With LDA, we obtain for Sn3Np (space group P4/mmm) ((100) plane strained biaxially by +0.5%) a net spin moment of 0.00 μB/atom.
Calculations on Np2Te5 (space group P4_2/nmc) with PET-OMat-S (machine-learned potential) yield a VRH shear modulus G of 25.04 GPa, an E_Hill of 65.41 GPa, an elastic constant C11 of 136.3 GPa, an elastic constant C12 of 18.47 GPa, an elastic constant C13 of 28.40 GPa and an elastic constant C33 of 89.24 GPa.
Calculations on Ni5Zn (space group Cmmm) (-3% axial strain in the [100] direction) with PET-OMat-S (machine-learned potential) yield an energy relative to the unstrained structure of 3.827 meV atom⁻¹ and an axial stress under uniaxial loading (tensile positive) of -3.459 GPa.
Calculations on Ga3In4As4Sb3 (space group R3m) with PBEsol yield a mean atomic volume of 28.4 Å³ per atom.
With r2SCAN+rVV10, we obtain for Bi2Sc2K2S (space group I4/mmm) a mean atomic volume of 30.9 Å³ per atom.
Calculations on InZr3N2 (space group P6_3/mmc) (pressurized to 16 GPa) with PBEsol yield a density of states within about 0.4 eV of the Fermi energy of 0.462 states/eV per atom.
With v2-sregTM, we obtain for CoW6Ta (space group P4/mmm) a net spin moment of 0.25 μB/atom.
Calculations on Sb4S3Te3 (space group Cm) with B3LYP yield a computed Eg of 1.18 eV.